Calculated properties

## cuprite (copper(I) oxide)
HSE06 hybrid DFT results
calculated min. direct gap: 2.082 eV
experimental value: band gap 2.1 eV (direct)

## Ni2Co3Ru5 (Amm2)
SevenNet-l3i5 (machine-learned potential) results
compression modulus: 252 GPa

## Zr3Ti2N5 (Immm)
SOGGA results
electronic DOS in a window of about ±0.2 eV centered on the Fermi energy: 0.364 states/eV per atom

## Hg2Ge2P3As (C2, no. 5), S dopant on a P site (S_P) (site 2 of 2), 1 out of 12
HSE06 hybrid DFT results
calculated widest band gap in the vicinity of the Fermi level: 0.374 eV
calculated gap between the highest occupied and lowest unoccupied levels: 0.000 eV

## In6AlSb7 (I-4m2, no. 119), Ge dopant on an In site (Ge_In) (site 1 of 3), 1 out of 12
r2SCAN meta-GGA results
substitutional energy: 1.29 eV

## In5P2Sb3 (Cm, no. 8), neutral Sb antisite on the In site (Sb_In) (site 3 of 5), 40-atom supercell, referenced to the pure elements
mBEEF results
remark: doubtful: it includes the strain energy of another functional's geometry
E_f: 1.60 eV

## RbK2OsO4 (I-4m2), (100) surface, 12.7 Å film
r2SCAN meta-GGA results
VBM depth below vacuum: 3.49 eV

## CaLa2HfO6 (P21/c, no. 14)
HSE06 hybrid DFT results
calculated widest band gap in the vicinity of the Fermi level: 6.406 eV
calculated gap between the highest occupied and lowest unoccupied levels: 6.406 eV

## MgTiPt6 (P4/mmm, no. 123)
OFR2 results
electronic DOS in a window of about ±0.4 eV centered on the Fermi energy: 0.588 states/eV per atom

## Nb5Mo7Pt2Al2 (Pm, no. 6), neutral Al vacancy defect (Vac_Al) (next to 7 Mo and 5 Nb), 32-atom supercell, referenced to the pure elements
r2SCAN meta-GGA results
E_f: 4.26 eV

## manganese disilicide(0 0 1) surface (I4/mmm, no. 139), slab thickness = 3.7 Å
BLYP+SOC results
net magnetization: 0.96 μB per atom

## In3Al2AsSb4 (C2, no. 5)
DFT (PBEsol) results
transverse sound velocity vt of the polycrystalline aggregate: 2.205 km/s
Debye temperature derived from elastic moduli: 233.4 K